DFT results

optB86b-vdW run on Sr2Ca4TeSeS4 [C2] (remark: doubtful: it includes the strain energy of another functional's geometry) finished: mixing energy relative to Sr2Ca4TeSe5 and Sr2Ca4TeS5 in the C2 structure = 3.754 meV per atom